| Compound | System | Method | Remark | Energy of the corresponding bulk at the same strain with respect to unstrained monoclinic (P21/c) bulk [meV per cation] |
|---|---|---|---|---|
| a free-standing (111) film of 5 cation layers cut from cubic P-43m HfO2 | at -1.5% biaxial strain, bare, held to its symmetry | PBEsol on r2SCAN+rVV10 geometries | not checked against measurements | 167.3 |
| isolated slab with 6 metal-atom layers built from bulk ferroelectric Pca21 Hf<sub>0.5</sub>Zr<sub>0.5</sub>O<sub>2</sub> in the (001) orientation | polar axis c, Hf and Zr in alternate planes, at -1.5% biaxial strain, bare, faces named by its polarization as cut | LDA on r2SCAN+rVV10 geometries | not checked against measurements | 41.4 |
| isolated slab with 8 metal-atom layers built from bulk ferroelectric Pca21 ZrO<sub>2</sub> in the (101) orientation | polar c axis, +3% in-plane biaxial strain, unpassivated | r2SCAN on r2SCAN+rVV10 geometries | not checked against measurements | 101.1 |